First-principles data

Y2AmF8 (C2/m) | r²SCAN shifted to the HSE06 gap | long-wavelength limit of the optical refractive index n_∞ 1.64 | ε_∞ 2.68 | real part of the complex refractive index at 589 nm 1.66 | long-wavelength Δn 0.014 | Δn at 589 nm 0.013 | V-number 26
RbK₃Cl₄ (No. 221) | r²SCAN+rVV10 shifted to the HSE06 gap | long-wavelength limit of the optical refractive index n_∞ 1.54 | ε_∞ 2.38 | real part of the complex refractive index at 589 nm 1.56 | V-number 51 | direct absorption onset at α = 1 μm⁻¹ 6.49 eV | calculated absorption threshold measured from the band-gap energy 0.01 eV
NbP₄S₁₀Cl₅ (No. 2) | r²SCAN+rVV10 shifted to the HSE06 gap | long-wavelength limit of the optical refractive index n_∞ 2.31 | ε_∞ 5.32 | real part of the complex refractive index at 589 nm 2.54 | long-wavelength Δn 0.053 | Δn at 589 nm 0.128 | direct absorption onset at α = 1 μm⁻¹ 2.11 eV
monoclinic AlNbO₄ | r²SCAN shifted to the HSE06 gap | long-wavelength limit of the optical refractive index n_∞ 1.97 | ε_∞ 3.87 | real part of the complex refractive index at 589 nm 2.01 | long-wavelength Δn 0.098 | Δn at 589 nm 0.104 | V-number 34
Ca2Mg2As3 (C2/m) | r²SCAN shifted to the HSE06 gap | long-wavelength limit of the optical refractive index n_∞ 2.92 | ε_∞ 8.53 | real part of the complex refractive index at 589 nm 3.44 | long-wavelength Δn 0.259 | Δn at 589 nm 0.609 | direct absorption onset at α = 1 μm⁻¹ 1.61 eV
Cs₂Ga₃(As₃O₁₀)(AsO₄)₂ (No. 15) | r²SCAN shifted to the HSE06 gap | long-wavelength limit of the optical refractive index n_∞ 1.69 | ε_∞ 2.86 | real part of the complex refractive index at 589 nm 1.71 | long-wavelength Δn 0.028 | Δn at 589 nm 0.029 | V-number 49
Na₃AgCl₄ (No. 139) | r²SCAN shifted to the HSE06 gap | long-wavelength limit of the optical refractive index n_∞ 1.69 | ε_∞ 2.86 | real part of the complex refractive index at 589 nm 1.72 | long-wavelength Δn 0.018 | Δn at 589 nm 0.022 | V-number 40
C20H14BN (P21) | r²SCAN+rVV10 shifted to the HSE06 gap | long-wavelength limit of the optical refractive index n_∞ 2.04 | ε_∞ 4.16 | real part of the complex refractive index at 589 nm 2.21 | long-wavelength Δn 0.795 | Δn at 589 nm 1.033 | V-number 6.5